r²SCAN predicts that an In atom (with a share of the trapped electrons; neighbours O at 2.06, 2.13 and 2.22 Å; nearest metal Zn at 2.92 Å; 5.11 Å from the defect) at interstitial H (charge -1; as a hydroxyl; nearest metals Zn at 2.3 Å, In at 2.6 Å, In at 2.7 Å, In at 2.8 Å and Ga at 2.9 Å) in amorphous InGaZnO4 of low density (4.75 g/cm³) (remark: such values missed their lab check, which had only other elements; a learned potential made the glass; metals trap two of the electrons, and in HSE06 such forms are almost never as stable as charge +1; includes a lasting rearrangement of the glass) has a QCC C_Q for In-115 of 245 MHz and a quadrupolar asymmetry of 0.71.